Computed values

1. MgZn3W4O16 (P2), neutral Mg interstitial, 24-atom cell, from the pure elements: DFT-LDA (remark: doubtful: it includes the strain energy of another functional's geometry) defect formation energy -0.4 eV
2. ordered Al₀.₅Ga₀.₅N (P3m1, #156), neutral vacancy on the Ga sublattice (site 2 of 2), 32-atom cell, chemical potentials of the pure elements: PET-OMat-S (machine-learned potential) defect formation energy 6.9 eV
3. Pb₈S₃SeTe₄ (R-3m, #166), neutral vacancy on the Te sublattice (site 2 of 2), 32-atom cell, chemical potentials of the pure elements: DFT-LDA (remark: doubtful: it includes the strain energy of another functional's geometry) defect formation energy 2.6 eV
4. KTiS2 (R3m), neutral K vacancy, 28-atom cell, from the pure elements: vdW-DF3-opt1 (remark: doubtful: it includes the strain energy of another functional's geometry) defect formation energy 1.0 eV
5. As₄In₅N (I-4, #82), neutral As self-interstitial, 30-atom cell, chemical potentials of the pure elements: PET-OMat-S (machine-learned potential) defect formation energy 2.3 eV
6. CaNbSi2O7 (C2), neutral O vacancy (site 1 of 4), 33-atom cell, from the pure elements: DFT (PBEsol) defect formation energy 5.5 eV
7. Ag₂GaInTe₄ (I-42m, #121), neutral Ag-on-Ga antisite, 32-atom cell, chemical potentials of the pure elements: DFT-LDA (remark: doubtful: it includes the strain energy of another functional's geometry) defect formation energy 1.4 eV
8. Y2RuNiGa4 (Amm2), neutral H interstitial, 32-atom cell, from the pure elements: optPBE-vdW (remark: doubtful: it includes the strain energy of another functional's geometry) defect formation energy -0.1 eV
9. IrRu (Cm, #8), neutral Ir-on-Ru antisite (site 4 of 5), 30-atom simulation cell, Ir-rich chemical potentials: HSE06 hybrid DFT (remark: doubtful: it includes the strain energy of another functional's geometry) defect formation energy 0.0 eV
10. V2Ir9Ni (P4/mmm), neutral Ir vacancy (site 2 of 4), 48-atom cell, from the pure elements: PET-OMat-S (machine-learned potential) defect formation energy 2.8 eV
11. Ge6C (R3m), neutral Ge vacancy (site 2 of 12), 42-atom cell, C-rich: r²SCAN+rVV10 (remark: doubtful: it includes the strain energy of another functional's geometry) defect formation energy 2.5 eV
12. CuNbRu₂ (P4/mmm, #123), neutral vacancy on the Ru sublattice, 32-atom cell, chemical potentials of the pure elements: PET-OMat-S (machine-learned potential) defect formation energy 1.3 eV
13. Mo₃V₁₃ (Amm2, #38), neutral vacancy on the vanadium sublattice (site 3 of 7), 32-atom simulation cell, Mo-rich chemical potentials: r²SCAN+rVV10 defect formation energy 3.0 eV
14. Mg2Cd2ZnTe5 (I-4m2), neutral Zn vacancy, 50-atom cell, from the pure elements: HSE06 hybrid DFT (remark: doubtful: it includes the strain energy of another functional's geometry) defect formation energy 3.6 eV
15. Ga₅InP₆ (Pmm2, #25), neutral vacancy on the P sublattice (site 2 of 4), 24-atom cell, chemical potentials of the pure elements: DFT (PBEsol) (remark: doubtful) defect formation energy 3.2 eV
16. Mg5PdZn2 (Fmmm), neutral Pd vacancy, 32-atom cell, from the pure elements: DFT-LDA defect formation energy 2.0 eV
17. N₈Sc₃Zr₅ (R-3m, #166), neutral vacancy on the Zr sublattice (site 2 of 3), 32-atom cell, chemical potentials of the pure elements: r2SCAN meta-GGA defect formation energy 3.7 eV
18. MnNiSTe (R3m), neutral Ni-on-S antisite, 28-atom cell, from the pure elements: rVV10 defect formation energy 2.8 eV
19. scheelite-type calcium selenate, neutral vacancy on the Ca sublattice, 24-atom cell, chemical potentials of the pure elements: r2SCAN meta-GGA defect formation energy 12.1 eV
20. Cu₄La₄O₄SSe₃ (P4mm, #99), neutral vacancy on the Cu sublattice, 32-atom cell, chemical potentials of the pure elements: HSE06 hybrid DFT (remark: doubtful: it includes the strain energy of another functional's geometry) defect formation energy 1.0 eV
21. Al₂Zn₁₃ (R-3m, #166), neutral Al self-interstitial, 30-atom simulation cell, Al-rich chemical potentials: optPBE-vdW (remark: doubtful: it includes the strain energy of another functional's geometry) defect formation energy 1.2 eV
22. CdMg₂Te₄Zn (Cm, #8), neutral Cd-on-Zn antisite, 32-atom cell, chemical potentials of the pure elements: SevenNet-0 (machine-learned potential) defect formation energy 0.0 eV
23. Al₃Cu₂Ir (P4/mmm, #123), neutral Al-on-Ir antisite, 24-atom cell, chemical potentials of the pure elements: DFT (PBEsol) defect formation energy 2.4 eV
24. Al₃CuGe₂Zr₃ (P-62m, #189), neutral Al-on-Ge antisite, 27-atom cell, chemical potentials of the pure elements: r2SCAN meta-GGA defect formation energy 0.5 eV
25. RbSbTe₂ (R-3m, #166), neutral vacancy on the Te sublattice, 28-atom cell, chemical potentials of the pure elements: PET-MAD-S 1.6+D3(BJ) (machine-learned potential) defect formation energy 2.2 eV
26. Ge11Si (R3), neutral Ge vacancy (site 4 of 7), 48-atom cell, Si-rich: DFT-LDA (remark: doubtful: it includes the strain energy of another functional's geometry) defect formation energy 2.8 eV
27. AuMoV₂ (P4/mmm, #123), neutral vanadium-on-Au antisite, 32-atom cell, chemical potentials of the pure elements: r²SCAN+D3(BJ)-ATM defect formation energy 0.0 eV
28. Pt3CuAl6 (P3m1), neutral B interstitial, 40-atom cell, from the pure elements: HSE06 hybrid DFT (remark: doubtful: it includes the strain energy of another functional's geometry) defect formation energy 2.6 eV
29. BiIn₉Sn₂ (P4/mmm, #123), neutral Bi-on-Sn antisite, 24-atom cell, chemical potentials of the pure elements: r2SCAN meta-GGA (remark: doubtful: the cells may differ in a second way, such as a distortion that only some of them made, so their differences needn't come from the stated change) defect formation energy -0.1 eV
30. IrCu2Al9 (P4/mmm), neutral Al vacancy (site 3 of 4), 48-atom cell, from the pure elements: r²SCAN+SOC (remark: doubtful: it includes the strain energy of another functional's geometry) defect formation energy 0.7 eV
31. ordered GaP₀.₅As₀.₅ (P2₁/m, #11), neutral vacancy on the P sublattice, 32-atom cell, chemical potentials of the pure elements: DFT (PBEsol) defect formation energy 2.1 eV
32. AsIn₈P₆Sb (Pm, #6), neutral vacancy on the P sublattice (site 6 of 6), 32-atom cell, chemical potentials of the pure elements: GAM (remark: doubtful: it includes the strain energy of another functional's geometry) defect formation energy 1.8 eV